First-principles data

Crystal & Case & Method & Remark & Shortest Ga–C bond [Å] & max. Ga-C bond distance [Å] & Ga–O bond length to the surface [Å] & Height above the topmost non-hydrogen atom of the adsorbate-free surface [Å] \\
\hline
amorphous InGaZnO4 bearing 6.9 OH groups per square nanometer & Ga atom (bonded to 3 C, and to O of the surface) of intact adsorbed GaMe3, adsorption density 0.86 nm⁻² & r²SCAN+rVV10 & one small patch, and a learned potential made the glass; the surface is metastable, as it has a lower form; at best metastable, as a reacted form is lower & 1.97 & 2.00 & 2.06 & 1.7 \\